DFT results

## Rb2Ag2ZrSe4 [C222]
r²SCAN+rVV10 results
m<sub>e</sub>*[010]: 0.37 m₀
effective electron mass in the a direction: 0.39 m₀
electron effective mass along c: 0.54 m₀

## monoclinic europium thulium tantalum oxide (Eu<sub>2</sub>TmTaO<sub>6</sub>) [C2/m]
DFT (r2SCAN) results
m<sub>e</sub>*[010]: 0.45 m₀
effective electron mass at 6° to the c direction: 0.55 m₀
effective mass of electrons at an angle of 6° to the normal of the (100) plane: 1.1 m₀

## BaY6Si3B6O24F2 [P3m1]
DFT (r2SCAN) results
ab-plane effective electron mass: 1.3 m₀
electron effective mass along c: 0.84 m₀

## monoclinic cesium titanium oxide (Cs<sub>2</sub>Ti<sub>6</sub>O<sub>13</sub>) [C2/m]
DFT (r2SCAN) results
m<sub>e</sub>*[010]: 2.0 m₀
effective electron mass at 7° to the c direction: 7.8 m₀
effective mass of electrons at an angle of 7° to the normal of the (100) plane: 11 m₀